{"compound": "gas-phase reaction Ru(cyclo[CHCHCHCHN])(EtCp) + SiF(OSiH3)3 → Ru(cyclo[CHCHCHCHN])F + Si(OSiH3)3(cyclo[C(CH2CH3)CHCHCHCH])", "system": "second reactant: a molecular model of a fluoride; surface modeled: silica", "method": "ωB97M-V//ωB97X-D3(BJ)", "remark": "not checked against measurements; the saddle lies below the separated products", "298 K activation enthalpy for the singlet channel measured from the separated-reactant asymptote [kJ mol⁻¹]": 275.6}
{"compound": "gas-phase reaction CoCp(CO)2 + SiH(OSiH3)3 → CoH(CO)2 + Si(OSiH3)3(cyclo[CHCHCHCHCH])", "system": "second reactant: a molecular model of a hydride; surface modeled: silica", "method": "PW6B95-D3(BJ)//ωB97X-D3(BJ)", "remark": "not checked against measurements; spin-contaminated", "298 K activation enthalpy for the singlet channel measured from the separated-reactant asymptote [kJ mol⁻¹]": 192.5}